Calculations on GaN$_{2}$Y (11$\bar{2}$0) (P3m1, No. 156) (3.5 Å film) with rVV10 (remark: doubtful: it includes the strain energy of another functional's geometry) yield a surface energy γ of 1.1 J m-2. With r2SCAN+SOC, we obtain for Cu$_{4}$YZn$_{2}$ (100) (I4/mmm, No. 139) (15.9 Å film) (remark: doubtful: it includes the strain energy of another functional's geometry) a surface energy γ of 1.5 J m-2. With DFT-LDA, we obtain for Bi$_{2}$Pd (110) (Fm$\bar{3}$m, No. 225) (11.9 Å film) (remark: doubtful: it includes the strain energy of another functional's geometry) a surface energy γ of 0.8 J m-2. With MS-PBEl, we obtain for Mg$_{3}$Pd$_{2}$PtY$_{3}$ (10$\bar{1}$0) (P$\bar{6}$2m, No. 189) (19.0 Å film) (remark: doubtful: it includes the strain energy of another functional's geometry) a surface energy γ of 1.2 J m-2. With DFT (PBEsol), we obtain for NiPdSn$_{4}$ (010) (P2$_{1}$/c, No. 14) (10.4 Å film) (remark: doubtful: the cells may differ in a second way, such as a distortion that only some of them made, so their differences needn't come from the stated change) a surface energy γ of 0.8 J m-2. With DFT (r2SCAN), we obtain for PbSe$_{5}$Sr$_{4}$ (100) (I4/m, No. 87) (14.7 Å film) a surface energy γ of 0.5 J m-2. Calculations on the (100) surface of TiRuSi (Pnma) (6.0 Å film) with DFT (PBEsol) yield a surface energy γ of 2.7 J m-2. With DFT (r2SCAN), we obtain for AuCo$_{2}$Sc$_{4}$ (0001) (R$\bar{3}$m, No. 166) (7.1 Å film) a surface energy γ of 1.3 J m-2. Calculations on the (110) surface of Co4PdNi (Amm2) (6.4 Å film) with PET-OMat-S (machine-learned potential) yield a surface energy γ of 2.2 J m-2. Calculations on the (100) surface of Nb7Mo (I4/mmm) (6.9 Å film) with DFT (r2SCAN) yield a surface energy γ of 2.4 J m-2. With r2SCAN+SOC, we obtain for IrPZr (100) (Pnma, No. 62) (6.5 Å film) (remark: doubtful: it includes the strain energy of another functional's geometry) a surface energy γ of 2.4 J m-2. With DFT-LDA, we obtain for Ni$_{2}$Ta$_{3}$ (110) (I4/mmm, No. 139) (4.5 Å film) (remark: doubtful: it includes the strain energy of another functional's geometry) a surface energy γ of 2.6 J m-2. With PET-MAD-S 1.6 (machine-learned potential), we obtain for Ag$_{4}$Mg$_{5}$Pd (110) (P4/mmm, No. 123) (9.2 Å film) a surface energy γ of 1.0 J m-2. With DFT (PBEsol), we obtain for Al$_{2}$Ir (001) (Cmcm, No. 63) (12.4 Å film) a surface energy γ of 1.9 J m-2. With HISS, we obtain for CuNbTe$_{2}$ (001) (P2$_{1}$/m, No. 11) (6.9 Å film) (remark: doubtful: it includes the strain energy of another functional's geometry) a surface energy γ of 0.4 J m-2. With hybrid DFT (HSE06), we obtain for AsGaIn$_{2}$P$_{2}$ (10$\bar{1}$0) (P$\bar{3}$m1, No. 164) (9.9 Å film) (remark: doubtful: it includes the strain energy of another functional's geometry) a surface energy γ of 0.1 J m-2. Calculations on Sc$_{2}$SiTe (10$\bar{1}$0) (R$\bar{3}$m, No. 166) (5.7 Å film) with DFT (PBEsol) yield a surface energy γ of 1.2 J m-2. With DFT-LDA, we obtain for SiSn$_{2}$Sr$_{6}$ (10$\bar{1}$0) (P$\bar{6}$2m, No. 189) (22.4 Å film) (remark: doubtful: it includes the strain energy of another functional's geometry) a surface energy γ of 0.9 J m-2. With DFT (r2SCAN), we obtain for InPt$_{2}$Y (100) (P2$_{1}$/m, No. 11) (10.5 Å film) a surface energy γ of 0.9 J m-2. With hybrid DFT (HSE06), we obtain for the (001) surface of Cs2PdH2 (Pnnm) (13.6 Å film) a surface energy γ of 0.2 J m-2. Calculations on Co$_{2}$TaTi (110) (P4/mmm, No. 123) (8.0 Å film) with DFT (PBEsol) yield a surface energy γ of 2.4 J m-2. With DFT-LDA, we obtain for the (001) surface of TaRh2 (I41/amd) (12.0 Å film) (remark: doubtful: it includes the strain energy of another functional's geometry) a surface energy γ of 3.0 J m-2. With HISS+SOC, we obtain for the (110) surface of AuAgIn (I4mm) (10.1 Å film) (remark: doubtful: it includes the strain energy of another functional's geometry) a surface energy γ of 0.5 J m-2. With DFT (PBEsol), we obtain for Hf$_{2}$N (10$\bar{1}$0) (P$\bar{3}$m1, No. 164) (16.7 Å film) a surface energy γ of 2.8 J m-2.